{"formula": "ordered Si0.25Ge0.75S", "sg": "Cm", "xc": "r²SCAN+D3(BJ)", "average volume per atom [Å3/atom]": 23.5}